Computed values

r2SCAN, of the electrons alone, at long wavelengths predicts that Na₃TeF (space group P6₃/mmc) has a refractive index of 1.953 and a birefringence of 0.127.